First-principles data

Within RPBE, an interfacial Si dangling bond (O₂Si back-bonds) at the Si(110)/SiO2 interface (1.4 Å into the amorphous SiO2 from interface 1, total charge 0, reaction: Si-H + HCl → Si-Cl + H2) (remark: one path at one site in one model; not checked against measurements) is found to have an energy of the initial state relative to the neutral passivated site alone and HCl in the gas of 1.10 eV, an energy of the transition state relative to the neutral passivated site alone and HCl in the gas of 2.37 eV and a reaction energy from separated reactants to separated products of 0.12 eV.